First-principles data

Calculations on MgGaH5 (Pnma) with r2SCAN+rVV10 yield a magnetic moment of 0.00 μB per atom.

With r2SCAN meta-GGA, we obtain for trigonal MnNiSb2 (No. 164) a bulk modulus B0 of 78 GPa.

With r2SCAN+rVV10, we obtain for SnSiTe2 (Pm) an average volume per atom of 29.5 Å3/atom.

Calculations on HgSi8S (R3m) with G0W0@r2SCAN yield a G0W0 onset of fast impact ionisation for electrons of 5.32 eV, a calculated Eg (G0W0, as used in the ionization rates) of 1.45 eV, a fast impact ionisation onset E_onset for holes (G₀W₀) of 4.9 eV and a one-shot GW lifetime of electrons 15 eV above the bottom of the conduction band of 0.49 fs.